DFT results

formula & method & adatom–Ir bond length (shortest) at the lowest-barrier diffusion transition state [Å] & h$_{TS}$ of the easiest hop (zero at the clean surface's outermost atom) [Å] & Bader charge at the transition state for the most favourable hop [e] & magnitude of the adatom's Hirshfeld magnetic moment (spin only) at the easiest hop's transition state [μB] \\
\hline
Rh/Ir(110) (single adatom) & DFT (PBEsol) & 2.42 & 1.31 & 0.07 & 0.00 \\